Within PBE0-D3(BJ)//ωB97X-D3(BJ), gaseous Se(NH2)(NHtBu) (name: amido(tert-butylamido)selenium) (remark: not checked against measurements; the ion is at best metastable) is found to have an adiabatic ionization energy (AIE) of 7.25 eV, an adiabatic electron affinity EA_ad of -0.10 eV and a vertical photodetachment energy of the anion of 1.43 eV.